MACE-MPA-0 (machine-learned potential) predicts that the Mg-La-Zn-In compound MgLaZnIn (space group F-43m) has a G_Hill of 19.74 GPa, an isotropic Young's modulus in the Voigt–Reuss–Hill (VRH) scheme of 51.73 GPa, a second-order elastic constant C11 of 73.24 GPa, a second-order elastic constant C12 of 31.65 GPa, a second-order elastic constant C44 of 19.06 GPa and a ν_VRH of 0.311. CHGNet 0.3.0 (machine-learned potential) predicts that BaFe2P2O8 (space group R-3) has a G_Hill of 21.65 GPa, an isotropic Young's modulus in the Voigt–Reuss–Hill (VRH) scheme of 56.42 GPa, a second-order elastic constant C11 of 110.4 GPa, a second-order elastic constant C12 of 59.25 GPa, a second-order elastic constant C13 of 31.41 GPa and a second-order elastic constant C33 of 40.65 GPa. PET-MAD-S 1.6 (machine-learned potential) gives Ba2CaS3 (barium calcium sulfide) (space group Immm) a G_Hill of 30.43 GPa, an isotropic Young's modulus in the Voigt–Reuss–Hill (VRH) scheme of 75.58 GPa, a ν_VRH of 0.242, a longitudinal wave velocity of the polycrystalline aggregate of 4.836 km/s, a polycrystalline shear wave velocity of 2.822 km/s and a Debye temperature from elastic wave velocities of 300.7 K. MACE-MPA-0 (machine-learned potential) predicts that Mg5La2Sc (space group I4/mmm) has a G_Hill of 17.99 GPa, an isotropic Young's modulus in the Voigt–Reuss–Hill (VRH) scheme of 46.17 GPa, a second-order elastic constant C11 of 69.11 GPa, a second-order elastic constant C12 of 2.26 GPa, a second-order elastic constant C13 of 33.25 GPa and a second-order elastic constant C33 of 45.75 GPa. PET-OMAD-S (machine-learned potential) gives In2GeS (space group I-42d) a G_Hill of 18.66 GPa, an isotropic Young's modulus in the Voigt–Reuss–Hill (VRH) scheme of 49.48 GPa, a second-order elastic constant C11 of 60.85 GPa, a second-order elastic constant C12 of 41.02 GPa, a second-order elastic constant C13 of 39.08 GPa and a second-order elastic constant C33 of 66.16 GPa. Stillinger-Weber (force field) predicts that ordered CdS0.5Te0.5 (space group I-42d) has a G_Hill of 26.89 GPa, an isotropic Young's modulus in the Voigt–Reuss–Hill (VRH) scheme of 68.29 GPa, a second-order elastic constant C11 of 79.56 GPa, a second-order elastic constant C12 of 36.87 GPa, a second-order elastic constant C13 of 34.01 GPa and a second-order elastic constant C33 of 76.50 GPa. SevenNet-l3i5 (machine-learned potential) predicts that the Zr-Pd-Ag compound Zr4PdAg (space group P4/mmm) has a G_Hill of 25.35 GPa, an isotropic Young's modulus in the Voigt–Reuss–Hill (VRH) scheme of 70.33 GPa, a second-order elastic constant C11 of 135.8 GPa, a second-order elastic constant C12 of 82.40 GPa, a second-order elastic constant C13 of 93.36 GPa and a second-order elastic constant C33 of 124.5 GPa. MACE-MPA-0 (machine-learned potential) gives BaCa2ZnSe4 (barium calcium zinc selenide) (space group Cmcm) a G_Hill of 22.63 GPa, an isotropic Young's modulus in the Voigt–Reuss–Hill (VRH) scheme of 57.86 GPa and a ν_VRH of 0.279.